Calculated properties

Task: estimate the rev-vdW-DF2 result for the conversion of surface-bound HCHO to surface-bound CH₂ and one O adatom on Mo(110) with acac preadsorbed at an areal density of 2.3 nm⁻² (1.75 nm² cell, acac: acetylacetonate) (remark: the layer has a lower arrangement that the search missed).
Answer: d(C–O) at the transition state for the bond being cleaved 1.92 Å, absolute value of the transition-state imaginary frequency, frozen slab 483 cm⁻¹, q_Bader(ads) at the TS -1.30 e and zero-point energy correction to the forward activation energy -0.07 eV

Q: What does rev-vdW-DF2 on r²SCAN+rVV10 geometries give for the reaction W-O + H2S → W-SH + H-O of one molecule with one W-O bond in a-WO₃ (at a typical W–O–W linkage of 124°, breaking bond 1.81 Å, target W bonded to 4 O, leaving O to 2 W) (remark: the same calculation in r2SCAN+rVV10 missed its lab check on reaction energies; a learned potential made the glass; its cells are open ones, with large voids; the search is unsure in glasses with a metal; the attacked bond doesn't fully break)?
A: The Δ_rE relative to the infinitely separated molecule and glass, negative if exoergic is 0.31 eV.

Q: What does PBEsol give for P substituting for Ru at the coincidence interface of RuAl(110) with Ti(0001) (one solute atom per 1.26 nm², matched at 10:18 surface cells, rotated by 5.3°, Ti strained by -2.2% and -4.2%) (remark: not checked against measurements; an idealized interface, with no sites tried inside the Ti)?
A: The energy change on moving the solute from a substitutional site in bulk RuAl to the most stable segregation site is -0.42 eV.

Q: What does r²SCAN+rVV10 give for Mg_4 supported on bare W₂N(001) with the tetragonal β-Mo₂N structure (most stable structure located, not reacted with the substrate) (remark: this method missed its lab check; a larger cell may hold a lower, longer shape; the program warned about an electronic state; the slab's magnetism may be an artefact; the surface is metastable, as it has a lower form)?
A: The energy released per atom when isolated adatoms aggregate into the cluster (positive if exothermic) is 0.32 eV and the reaction energy for cluster(N) → cluster(N−1) + isolated adatom, all adsorbed is 0.67 eV.

Task: estimate the r²SCAN+rVV10 result for an AbC CaB-derived SnSSe/ZrS₂ bilayer with the upper SnSSe layer translated by 5/12 of the long diagonal, Se-Sn-S from the bottom (ABC notation read from the bottom, anion planes capitalized, common strained lattice, AbC AbC reached at 1/3) (remark: not checked against measurements).
Answer: relative stacking energy (AbC AbC taken as zero) 8.98 meV per unit cell, interlayer distance between facing atomic planes 3.159 Å and electrostatic potential step Δφ across the slab (vacuum above minus below) -264.7 mV

Q: What does r²SCAN with HSE06 band edges give for As-site O in InAl₃As₄ [P4̄3m, cubic] (chemically ordered alloy) (remark: this method missed its lab check on levels)?
A: The no-phonon line energy for hole trapping by the defect in charge state 0 is 1.20 eV, the reorganisation energy λ for hole capture by a centre of charge 0 is 0.73 eV, the mean phonon energy of the q → q + 1 hole-capture transition with q = 0 is 23 meV, the HR factor S, lower limit (h⁺ capture, charge state 0) is 31.8 and the classical NMP hole-capture barrier (initial charge state 0) is 0.08 eV.

Q: What does r2SCAN give for an In atom (bonded to 4 O; 3.92 Å from the defect) at an O vacancy (charge +2; the missing O was bonded to 1 In, 2 Ga and 1 Zn; nearest metals Zn at 2.4 Å, Ga at 2.5 Å, In at 2.8 Å, Ga at 2.9 Å and Ga at 3.5 Å) in amorphous indium gallium zinc oxide with an atomic ratio of In:Ga:Zn = 3:2:1 (remark: such values missed their lab check, which had only other elements; a learned potential made the glass; the sign means little, as η is near 1)?
A: The QCC C_Q for In-115 is 274 MHz and the EFG asymmetry parameter η is 0.96.

Q: What does rev-vdW-DF2 give for Mn_6 on clean Si(100)-p(2×2) with buckled dimers (prior to any reaction with the substrate) (remark: the same calculation in r2SCAN+rVV10 missed its lab check; an atom lies within the surface; the flat form isn't level)?
A: The ΔE(upright or heaped − flat-lying) is 0.85 eV.

Q: What does HISS give for near-interface Ga vacancy in a pseudomorphic Al₀.₂₅Ga₀.₇₅N/GaN(0001) heterostructure (6.1 Å into the Al0.25Ga0.75N from interface 2, the N face, (000-1), of GaN against Al0.25Ga0.75N, at a site bonded to 4 N, Fermi level at the VBM of GaN, against α-Ga) (remark: one site in one model; a hybrid's energy for a metal is a doubtful reference; not checked against measurements)?
A: The ΔE_f, charge state 0 is 8.12 eV, the ΔE_f, charge state -1 is 9.70 eV, the ΔE_f, charge state -2 is 11.79 eV and the ΔE_f, charge state -3 is 14.35 eV.

Q: What does r2SCAN give for a Zn atom (bonded to 4 O; 3.76 Å from the defect) at interstitial H (charge +1; as a hydroxyl; nearest metals Zn at 2.2 Å, Zn at 2.3 Å, Zn at 2.5 Å, Zn at 2.7 Å and Zn at 2.7 Å) in amorphous In-Zn oxide (In:Zn = 1:3) (remark: such values missed their lab check; a learned potential made the glass)?
A: The C_Q(⁶⁷Zn) is 18.1 MHz and the EFG asymmetry parameter η is 0.37.

Q: What does PBE0-D3(BJ)//ωB97X-D3(BJ) give for the gas-phase abstraction SiH(N(CH3)2)3 + CH3 → SiH(N(CH2)(CH3))(N(CH3)2)2 + CH4?
A: The ΔH_r(T = 298 K) is -60.2 kJ/mol.

Q: What does r²SCAN ΔSCF on r²SCAN+rVV10 geometries give for a C atom (in C4H13AlNO; bonded to 3 H and C) of the adsorbed product of the step O-AlH2(NEtMe2)* + H2O → O-AlH(OH)(NEtMe2)* + H2 (earlier: AlH3(NEtMe2) binds at O-H and loses H as H2) on (0001)-oriented α-Al₂O₃ with its surface hydroxylated to 15.3 bridging OH per nm² (adsorbate coverage of 0.73 per nm²) (remark: its lab check passed, but had no case like this; the product may have lower forms)?
A: The C 1s core ionization energy (relative to the vacuum level of the surface with no adsorbate, calibrated using one experimental peak) is 289.14 eV.

Q: What does RPBE give for Cu-site Mg at the symmetric tilt grain boundary with (112) boundary plane and [11̄0] tilt axis in θ-CuAl₂ (areal solute density 1/0.83 nm⁻²) (remark: not checked against measurements)?
A: The energy change on moving the solute from a substitutional site in bulk CuAl₂ to the most stable segregation site is -0.85 eV.

Task: estimate the r²SCAN ΔSCF on r²SCAN+rVV10 geometries result for a Hf atom (in C8H18HfO2; bonded to 2 O, and to 3 O of the surface) of the adsorbed product of the step O-H* + O-Hf(OtBu)3* → (O)2Hf(OtBu)2* + tBuOH (earlier: Hf(OtBu)4 binds at O-H and loses OtBu as tBuOH) on hydroxylated monoclinic HfO₂ (1̄11) facet with 2.3 terminal OH and 2.3 μ-OH groups per nm² (adsorbate coverage of 0.76 per nm²) (remark: not checked against measurements; the product may have lower forms; less sure for a transition metal in a compound).
Answer: core-level Hf 4f7/2 binding-energy shift (relative to Hf bonded to 4 O in gaseous Hf(OtBu)4) -0.08 eV, initial-state part of the Hf 4f7/2 shift (relative to Hf bonded to 4 O in gaseous Hf(OtBu)4) 0.96 eV and final-state (screening) part of the Hf 4f7/2 shift (relative to Hf bonded to 4 O in gaseous Hf(OtBu)4) -1.04 eV

Q: What does HSE06 on r²SCAN geometries give for an O atom (bonded to 3 In; 3.10 Å from the defect) at interstitial H (charge -1; as a hydroxyl; nearest metals In at 2.6 Å, In at 2.7 Å, In at 2.7 Å, In at 3.0 Å and In at 3.1 Å) in amorphous ternary oxide containing indium and zinc in a mole ratio of 5 to 1 (remark: such values missed their lab check; a learned potential made the glass; it may ionize in a larger cell; metals trap two of the electrons, and in HSE06 such forms are almost never as stable as charge +1; includes a lasting rearrangement of the glass)?
A: The C_Q(¹⁷O) is 6.83 MHz.

Q: What does RPBE + harmonic transition-state theory on rescaled rev-vdW-DF2 geometries and vibrations give for outward transport of carbon atoms at the ScSi (010) facet terminated by scandium (c < a < b setting, C coverage 1.7 nm⁻², lowest-energy subsurface site (depth ≤ 2.15 Å) → lowest-energy surface site) (remark: not checked against measurements; a host atom moved far off its site; run without spin, though it may be magnetic)?
A: The log₁₀ rate constant (s⁻¹) at 200 °C is -0.2, the log₁₀ rate constant (s⁻¹) at 300 °C is 2.0 and the log₁₀ rate constant (s⁻¹) at 400 °C is 3.6.